[RPBE//rev-vdW-DF2] reaction Ru(dmbd)(CO)3* + O* → Ru(CO)3* + CH3C(CH2)C(CH3)CH2O* on Ru(10-15), dmbd: 2,3-dimethylbutadiene (remark: only an estimate, as no saddle converged): activation barrier from the separately adsorbed reactants = 2.50 eV
[optB88-vdW//rev-vdW-DF2] reaction Rh(EtCp)* + H* → Rh* + EtCpH* on Rh(111), EtCpH: 1-ethylcyclopentadiene (remark: the same calculation in rev-vdW-DF2 missed its lab check; the saddle is only one stage's, and another may be higher; DFT didn't follow the whole path): activation barrier from the separately adsorbed reactants = 1.46 eV
[optB88-vdW//rev-vdW-DF2] reaction MoO2Cl2* + SiH3* → MoO2Cl* + SiH3Cl* on Si-terminated hexagonal MoSi2(10-11) (remark: the same calculation in rev-vdW-DF2 missed its lab check; further bonds break past the saddle): activation barrier from the separately adsorbed reactants = 0.80 eV
[optB88-vdW//rev-vdW-DF2] reaction HI* + O* → OH* + I* on Al/Rh-terminated RhAl(110) (remark: the same calculation in rev-vdW-DF2 missed its lab check; the top lies below the separated reactants or products): activation barrier from the separately adsorbed reactants = -0.03 eV
[r2SCAN+rVV10//rev-vdW-DF2] surface reaction AlH(CH₃)₂(ads) + TaF₅(ads) → AlH(CH₃)₂F(ads) + TaF₄(ads) on Al-terminated Al₃Ta(110) (remark: the same calculation in rev-vdW-DF2 missed its lab check): activation barrier from the separately adsorbed reactants = 0.80 eV
[optB88-vdW//rev-vdW-DF2] conversion of Si₂H₆* and Cl* to SiH₃SiH₂* and HCl* on the Si-terminated (210) facet of TiSi (unit cell with b < c < a) (remark: the same calculation in rev-vdW-DF2 missed its lab check; an adsorbate has partly split; the barrier may be too low, as DFT didn't follow the whole path; the barrier may be far too high, as the path may not begin at the reactant's lowest pose): activation barrier from the separately adsorbed reactants = 2.10 eV
[optB88-vdW//rev-vdW-DF2] reaction Mo(CH3)Cp2Cl* + H* → MoCp2Cl* + CH4* on Mo(110) (remark: the same calculation in rev-vdW-DF2 missed its lab check; the barrier may be far too high, as the path may not begin at the reactant's lowest pose): activation barrier from the separately adsorbed reactants = 2.20 eV
[r2SCAN+rVV10//rev-vdW-DF2] Co(tmeda)Cl₂* + Al(C₂H₅)₃* → Co(tmeda)Cl* + Al(C₂H₅)₃Cl* on the Al/Co-terminated CoAl(110) surface, tmeda: tetramethylethylenediamine (remark: the same calculation in rev-vdW-DF2 missed its lab check; the energy of spin polarization is rev-vdW-DF2's; may be too high, as its change with spin is borrowed; only an estimate, as no saddle converged; the slab's lower magnetic state isn't used): activation barrier from the separately adsorbed reactants = 1.02 eV
[RPBE//rev-vdW-DF2] adsorbate reaction HCl* + O* ⟶ OH* + Cl* on the (111) surface of iridium: activation barrier from the separately adsorbed reactants = 0.15 eV
[rev-vdW-DF2] surface reaction RuF₅(ads) + AlH₃(ads) → AlH₃F(ads) + RuF₄(ads) on Al-terminated RuAl(100) (remark: this method missed its lab check): activation barrier from the separately adsorbed reactants = 0.80 eV
[r2SCAN+rVV10//rev-vdW-DF2] reaction H2* + Br* → HBr* + H* on Al-terminated γ-TiAl(110) (remark: the same calculation in rev-vdW-DF2 missed its lab check; only an estimate, as no saddle converged; the slab's lower magnetic state isn't used): activation barrier from the separately adsorbed reactants = 1.56 eV
[rev-vdW-DF2] the reaction NH3* + I* → NH2* + HI* on Al/Sc-terminated Al3Sc(111) (remark: this method missed its lab check): activation barrier from the separately adsorbed reactants = 1.62 eV
[r2SCAN+rVV10//rev-vdW-DF2] the reaction Ni(acac)* + H* → Ni* + Hacac* on Al/Ni-terminated NiAl(110), Hacac: acetylacetone (enol), acac: acetylacetonate (remark: the same calculation in rev-vdW-DF2 missed its lab check; the saddle is only one stage's, and another may be higher; DFT didn't follow the whole path): activation barrier from the separately adsorbed reactants = 1.97 eV
[RPBE//rev-vdW-DF2] reaction TiCpCl3* + Al(CH3)3* → Al(CH3)3Cl* + TiCpCl2* on Al-terminated Al3Ti(110) (remark: only an estimate, as no saddle converged): activation barrier from the separately adsorbed reactants = 1.01 eV
[RPBE//rev-vdW-DF2] reaction of adsorbed NH with adsorbed O to give adsorbed OH and adsorbed N on Si-terminated IrSi(011) (lattice constants b < a < c): activation barrier from the separately adsorbed reactants = 0.13 eV
[optB88-vdW//rev-vdW-DF2] conversion of adsorbed CH₂CHO and adsorbed oxygen into adsorbed CHCHO and adsorbed OH on W(110) (remark: the same calculation in rev-vdW-DF2 missed its lab check): activation barrier from the separately adsorbed reactants = 1.37 eV